Computed values

| Formula | Symmetry | System | Method | Remark | Result |
|---|---|---|---|---|---|
| A-type La₂O₃ | - | Si(La)–Va(O) center, charge +1, at a 4-fold site of O, C1 but nearly Cs symmetry, local vibrational mode: the 3rd highest of 3, mainly a stretch of O-Si | r²SCAN | its lab check passed, but had no case like this | harm. freq. 645 1/cm; ω_harm (defect ²⁸Si → ³⁰Si) 637 1/cm; harmonic LVM frequency with one ¹⁶O located 1.73 Å from the defect Si replaced by ¹⁸O 628 1/cm |
| β-Si3N4(0001) with 6.0 NH2 and 6.0 NH per nm² | - | Si atom (in a molecule with no bond to the surface; bonded to 3 O and C) of intact adsorbed SiPh(OMe)3, coverage 0.67 per nm² | HSE06 ΔSCF on r²SCAN+rVV10 geometries | not checked against measurements | Si 2p3/2 core-level shift referenced to Si with 3 O neighbours and one C neighbour in SiPh(OMe)3 vapour -0.53 eV |
| the reaction MoO2Cl2* → MoOCl2* + O* on Mo(321) precovered with 5.4 Al per nm² | - | 1.11 nm² cell | harmonic transition-state theory on RPBE//rev-vdW-DF2 | it may split as it lands; may be too fast, as any rise to the separated fragments isn't counted | log10 of the forward rate constant in s⁻¹ at 200 °C 9.4; log10 of the forward rate constant in s⁻¹ at 300 °C 10.0; log10 of the forward rate constant in s⁻¹ at 400 °C 10.5 |
| HfC | Fm3̄m | Ni(C), chemical potentials bounded by the elemental phases or spontaneous vacancy formation, competing compounds not considered | r²SCAN | not checked against measurements | Ni impurity formation energy in the Hf-rich limit, referenced to bulk Ni 2.21 eV; Ni impurity formation energy in the C-rich limit, referenced to bulk Ni 3.66 eV |
| hydroxylated α-Al₂O₃(0001) surface with 15.3 bridging OH groups per nm² | - | band of the Al-O stretch of OH bonded to two Al (2 modes per cell) at the reacting site after the step O-SiMe3* + ZnEt2 → O-ZnEt* + SiMe3Et (earlier: SiMe3(NMe2) binds at O-H and loses NMe2 as HNMe2), 1.4 nm² supercell | GGA-PBEsol | another conformer than in r2SCAN+rVV10; the product may have lower forms | mean bond distance of the stretching bonds 1.830 Å |
| substrate-free Hf₀.₅Zr₀.₅O₂ film with a thickness of 6 cation layers, cut parallel to the (001) plane of the polar Pca21 crystal | - | polar axis c, Hf and Zr in alternate planes, 1×2 cell, with 2 × (OH⁻ added on the positive face and H⁺ added on the negative face), doped with 1 N for O and 1 F for O per 53 Å² cell, dopants in the outermost cation layer at the polarization's negative face | r²SCAN+rVV10 | not checked against measurements | average bond-vector distortion on doping, cation layer 1 counted from the P⁺ face 0.00 Å; average bond-vector distortion on doping, cation layer 2 counted from the P⁺ face 0.00 Å; average bond-vector distortion on doping, cation layer 3 counted from the P⁺ face 0.00 Å; average bond-vector distortion on doping, cation layer 4 counted from the P⁺ face 0.01 Å; average bond-vector distortion on doping, cation layer 5 counted from the P⁺ face 0.02 Å; average bond-vector distortion on doping, cation layer 6 counted from the P⁺ face 0.07 Å |
| Hf(CH3O)(MeCp)2(CH3) adsorbed on Hf/N-terminated HfN(100) | - | - | r²SCAN+rVV10//rev-vdW-DF2 | the same calculation in rev-vdW-DF2 missed its lab check on binding energies | free energy of adsorption with harmonic vibrational contributions at 200 °C and 10 Pa -1.34 eV; free energy of adsorption with harmonic vibrational contributions at 300 °C and 10 Pa -1.02 eV; free energy of adsorption with harmonic vibrational contributions at 400 °C and 10 Pa -0.70 eV |
| wurtzite BeO | P63mc | F on O's site next to a vacancy of Be, charge -1, atom: O with 3 Be at 1.54 to 1.55 Å, 1.8 Å from the defect | r²SCAN ΔSCF | such values missed their lab check | O 1s core-level shift relative to the perfect crystal -2.20 eV; initial-state O 1s binding-energy shift with respect to the pristine crystal -2.29 eV; final-state relaxation contribution to the O 1s BE shift from the perfect-lattice value 0.09 eV |